{"formula": "RhSn2", "case": "film with its surfaces parallel to the (101) planes, about 11 Å thick, with Ga for the outermost Sn", "xc": "DFT (PBEsol)", "mean NN distance [Å]": 2.663, "thickness d from the bottommost to the topmost atom [Å]": 8.604, "nearest-neighbour distance from a substitution site to the rest of the slab [Å]": 2.599}
{"formula": "Ag7Al", "sg": "P-1", "xc": "r2SCAN+rVV10", "density of states within about 0.4 eV of the Fermi energy [states/eV per atom]": 0.261}
{"formula": "YInSe3", "sg": "R-3", "case": "neutral In interstitial, 30-atom cell, from the pure elements", "xc": "DFT (r2SCAN)", "ΔE_f [eV]": 1.34}
{"formula": "LaPt2Zn4", "sg": "P42/mnm", "case": "(100) surface, 11.3 Å film", "xc": "r2SCAN+SOC", "remark": "doubtful", "density of states within about 0.2 eV of the Fermi energy [states/eV per atom]": 0.536}